Simulation summary

NbFeSr2O6 (space group Fm-3m) by GGA-PBEsol (remark: not the ground state; doubtful: two programs disagree under PBEsol) -> spin polarization around the Fermi energy -9.06 %
AlTi3In3As7 (space group R3m) by GGA-PBEsol -> spin polarization around the Fermi energy 5.95 %
FeMnBaP2 (space group I-4m2) by r2SCAN+rVV10 (remark: doubtful) -> spin polarization around the Fermi energy 11.06 %
CmPd2 (space group Fd-3m) by GGA-PBEsol (remark: not the ground state; doubtful) -> spin polarization around the Fermi energy 1.66 %
BiPt4Dy4Sb3 (space group P-43m) by HSE -> spin polarization around the Fermi energy -90.69 %, largest local magnetic moment (spin contribution) 5.159 μB
Ni4Ru2PtIrSi4 (space group I4mm) by HSE -> spin polarization around the Fermi energy -44.23 %, largest local magnetic moment (spin contribution) 1.105 μB
CoGaF6 (space group R-3) by r²SCAN -> spin polarization around the Fermi energy -100 %, largest local magnetic moment (spin contribution) 3.218 μB
antiperovskite MgCo3C by r²SCAN (remark: doubtful: the run may have ended in a false, metastable or unconverged electronic or spin state) -> spin polarization around the Fermi energy -4.02 %, largest local magnetic moment (spin contribution) 0.856 μB
Bi2CuRuO6 (space group R3), at 2 GPa by GGA-PBEsol (remark: not the ground state) -> spin polarization around the Fermi energy -5.42 %
NbFePbSrO6 (space group F-43m) by GGA-PBEsol (remark: not the ground state; doubtful: two programs disagree under PBEsol) -> spin polarization around the Fermi energy -2.73 %, largest local magnetic moment (spin contribution) 3.712 μB, alloy formation enthalpy from the Fm-3m parent compounds Sr2FeNbO6 and Pb2FeNbO6 -0.107 meV/atom
Au8CuCo (space group Cmmm) by r²SCAN (remark: not the ground state) -> spin polarization around the Fermi energy 0.14 %, largest local magnetic moment (spin contribution) 1.965 μB
CuCo7 (space group Fm-3m) by r2SCAN+rVV10 -> spin polarization around the Fermi energy -68.55 %, largest local magnetic moment (spin contribution) 1.925 μB
GaInMo2O6 (space group Pm) by GGA-PBEsol (remark: doubtful) -> spin polarization around the Fermi energy 42.12 %
VGe2 (space group P6222), on the lattice of TiGe2 by GGA-PBEsol (remark: doubtful) -> spin polarization around the Fermi energy 6.08 %, largest local magnetic moment (spin contribution) 0.123 μB
VF2Cl2 (space group P2/c) by rVV10 -> spin polarization around the Fermi energy 100 %, largest local magnetic moment (spin contribution) 0.837 μB
Mn2CoPt (space group P4/mmm) by GGA-PBEsol -> spin polarization around the Fermi energy 33.36 %, highest Gamma-point phonon wavenumber of the calculated cell 286.8 cm^-1, largest local magnetic moment (spin contribution) 1.497 μB, alloy formation enthalpy from the Pm-3m parent compounds Co3Pt and Mn3Pt -5.050 meV/atom